crystal & space group & case & experiment & method & calculated band gap [eV] \\
\hline
CuGe2P3 & Cc & (010) surface, 11.3 Å film & bulk CuGe2P3 (phase not stated): band gap 0.9 eV (298 K) & HSEsol & 0.32 \\
tetragonal GeTi2 & I4/mcm, No. 140 & - & - & HSE06 & 0.00 \\